Calculated properties

DFT-PBEsol predicts that LaScTiRuO6 in R3, no. 146 (remark: doubtful: the cell and its end members may not have kept one structure) has a ΔE_mix vs. R3 LaScTi2O6 and R3 LaScRu2O6 of -110.0 meV per atom.